Computed values

compound; symmetry; case; theory; remark; formation energy [eV]
trigonal HfZr2PtTe8; P3m1, no. 156; neutral Te vacancy (site 3 of 8), 36-atom cell, from the pure elements; SOGGA; doubtful: it includes the strain energy of another functional's geometry; 2.54
orthorhombic InGa2Al4P7; Imm2, no. 44; neutral In-on-P antisite (site 7 of 7), 28-atom cell, from the pure elements; DFT (r2SCAN); -; 2.78
orthorhombic ordered Cd0.125Hg0.375Zn0.5Te; Pmm2, no. 25; neutral Zn vacancy (site 1 of 3), 32-atom cell, from the pure elements; PET-OMAD-S (machine-learned potential); -; 1.90
triclinic LaAu9Zn3; P-1, no. 2; neutral La-on-Au antisite (12-fold site), 26-atom cell, from the pure elements; hybrid DFT (HSE06); doubtful: it includes the strain energy of another functional's geometry; 0.03
orthorhombic CoNiInSb; Pmma, no. 51; neutral In vacancy, 32-atom cell, from the pure elements; r2SCAN+rVV10; doubtful: it includes the strain energy of another functional's geometry; 2.50
tetragonal Ag12GaSn3; P4/mmm, no. 123; neutral Ag vacancy (site 5 of 5), 32-atom cell, from the pure elements; DFT (r2SCAN); doubtful; 0.50
monoclinic AuAgS4; P2/c, no. 13; neutral Ag vacancy, 24-atom cell, from the pure elements; DFT (r2SCAN); -; 0.90
tetragonal SrCoZnP; P4/nmm, no. 129; neutral P vacancy, 32-atom cell, from the pure elements; hybrid DFT (HSE06); doubtful: it includes the strain energy of another functional's geometry; 3.15
tetragonal Sn4S5; I4/m, no. 87; neutral H interstitial, 36-atom cell, S-rich; DFT-PBEsol; -; -0.11
trigonal ordered Sc0.5In0.125Ga0.375N; P3m1, no. 156; neutral Ga vacancy (site 2 of 3), 48-atom cell, from the pure elements; DFT (r2SCAN); doubtful: the cells may differ in a second way, such as a distortion that only some of them made, so their differences needn't come from the stated change; 6.73
monoclinic Ag5InF8; C2/m, no. 12; neutral interstitial Ag, 28-atom cell, from the pure elements; hybrid DFT (HSE06); doubtful: it includes the strain energy of another functional's geometry; 1.13
YI3; -; neutral Y vacancy in a sheet, 32-atom cell, I-rich; DFT (LDA); doubtful: it includes the strain energy of another functional's geometry; 0.12
RbSnBi; P63mc; neutral Sn vacancy, 24-atom cell, from the pure elements; DFT (LDA); doubtful: it includes the strain energy of another functional's geometry; 1.52
monoclinic CdZn2O3; Pm, no. 6; neutral Cd vacancy (site 1 of 2), 24-atom cell, from the pure elements; DFT-PBEsol; -; 4.60
tetragonal Ru3IrCu2Al6; P4mm, no. 99; neutral Cu-on-Ir antisite, 48-atom cell, from the pure elements; vdW-DF2; doubtful: it includes the strain energy of another functional's geometry; 1.39
monoclinic Y3Mn2Ge7; P2/m, no. 10; neutral Ge vacancy (site 3 of 4), 24-atom cell, from the pure elements; hybrid DFT (HSE06); doubtful: it includes the strain energy of another functional's geometry; -2.73